Simulation summary

GGA-PBE gives CaZrIr4 intermetallic (space group #216) a density ρ of 14.26 g/cm3, an E_hull (compound itself excluded from the hull) of 59 meV per atom, a cohesive energy of 6.81 eV per atom and a total density of states (TDOS) at E_F of 0.49 per eV per atom. r2SCAN+rVV10 gives CsSrCl3 (cesium strontium chloride) (space group #74) a density ρ of 3.12 g/cm3, an E_hull (compound itself excluded from the hull) of 22 meV per atom and a cohesive energy of 4.02 eV per atom. r²SCAN predicts that Sr4FeSe5 (strontium iron selenide) (space group #12) has a density ρ of 4.57 g/cm3, an E_hull (compound itself excluded from the hull) of 90 meV per atom and a cohesive energy of 4.34 eV per atom. r²SCAN gives RbSrAs (rubidium strontium arsenide) (space group #129) a density ρ of 3.46 g/cm3, an E_hull (compound itself excluded from the hull) of -50 meV per atom and a cohesive energy of 2.78 eV per atom. r²SCAN predicts that Cu4Re3O13 (copper rhenium oxide) (space group #111) has a density ρ of 2.99 g/cm3, an E_hull (compound itself excluded from the hull) of 100 meV per atom, a cohesive energy of 5.03 eV per atom and a total density of states (TDOS) at E_F of 0.50 per eV per atom. r2SCAN+rVV10 predicts that NaGeCl3 (space group #19) has a density ρ of 2.68 g/cm3 and a cohesive energy of 3.26 eV per atom. r²SCAN gives Li5Fe3N4 (lithium iron nitride) (space group #121) a density ρ of 3.80 g/cm3 and a cohesive energy of 3.82 eV per atom. GGA-PBE gives Co3AuN (space group Pm-3m) a density ρ of 11.43 g/cm3, an E_hull (compound itself excluded from the hull) of 44 meV per atom, a cohesive energy of 4.63 eV per atom and a total density of states (TDOS) at E_F of 0.89 per eV per atom. In experiments on RbLuO2 (R-3m), the density is 7.6 g/cm³. r2SCAN+rVV10 predicts that RbLuO2 (space group R-3m) has a density ρ of 7.53 g/cm3, an E_hull (compound itself excluded from the hull) of -128 meV per atom and a cohesive energy of 5.76 eV per atom. r2SCAN+rVV10 predicts that MnOCl2 (space group #71) has a density ρ of 3.47 g/cm3, an E_hull (compound itself excluded from the hull) of 170 meV per atom and a cohesive energy of 3.58 eV per atom. r²SCAN predicts that CeOs3B2 (cerium osmium boride) (space group #191) has a density ρ of 15.11 g/cm3, an E_hull (compound itself excluded from the hull) of 42 meV per atom, a cohesive energy of 7.19 eV per atom and a total density of states (TDOS) at E_F of 0.68 per eV per atom. r2SCAN+D4 gives SbPCl4F6 (space group P4/n) a density ρ of 2.91 g/cm3 and an E_hull (compound itself excluded from the hull) of 135 meV per atom. HSE gives cubic TaSrO3 a density ρ of 8.06 g/cm3 and an E_hull (compound itself excluded from the hull) of 108 meV per atom. optB86b-vdW gives OsSeI (space group #164) (nonmagnetic calculation) a density ρ of 8.86 g/cm3. r²SCAN gives LaNi2H7 (lanthanum nickel hydride) (space group #38) a density ρ of 5.63 g/cm3, an E_hull (compound itself excluded from the hull) of 81 meV per atom and a total density of states (TDOS) at E_F of 0.11 per eV per atom. In experiments on Sr2SiS4 (monoclinic, P21/m), the density is 3.23 g/cm³ (X-ray density). r²SCAN predicts that Sr2SiS4 (space group #4) has a density ρ of 3.18 g/cm3 and a cohesive energy of 4.69 eV per atom. r2SCAN+U gives post-spinel V2NaO4 a density ρ of 4.43 g/cm3 and an E_hull (compound itself excluded from the hull) of -5 meV per atom. GGA-PBE gives ScFeCo intermetallic (space group #74) a density ρ of 6.29 g/cm3, an E_hull (compound itself excluded from the hull) of -12 meV per atom, a cohesive energy of 5.01 eV per atom and a total density of states (TDOS) at E_F of 0.88 per eV per atom. r²SCAN predicts that Na2CuInF7 (sodium copper indium fluoride) (space group #74) has a density ρ of 4.03 g/cm3, an E_hull (compound itself excluded from the hull) of 12 meV per atom and a cohesive energy of 3.95 eV per atom. r²SCAN predicts that KCuFeSe2 (potassium copper iron selenide) (space group #119) has a density ρ of 4.71 g/cm3, an E_hull (compound itself excluded from the hull) of 55 meV per atom and a cohesive energy of 3.58 eV per atom. GGA-PBE predicts that Cs2ZrTe3 (cesium zirconium telluride) (space group #12) has a density ρ of 3.96 g/cm3 and a cohesive energy of 3.51 eV per atom. r²SCAN gives Hf2Ni9Be8 intermetallic (space group #166) a density ρ of 7.97 g/cm3, an E_hull (compound itself excluded from the hull) of 124 meV per atom, a cohesive energy of 4.81 eV per atom and a total density of states (TDOS) at E_F of 0.45 per eV per atom. Experiment gives NaMnF3 (Pnma) a density of 3.48 g/cm³. r2SCAN+U predicts that NaMnF3 (sodium manganese fluoride) (space group #70) has a density ρ of 3.05 g/cm3 and an E_hull (compound itself excluded from the hull) of 50 meV per atom. Experiment gives LiFeO2 (cubic, Fm-3m) a density of 4.368 g/cm³ (single crystal). r2SCAN+U gives LiFeO2 (lithium iron oxide) (space group #113) a density ρ of 4.39 g/cm3.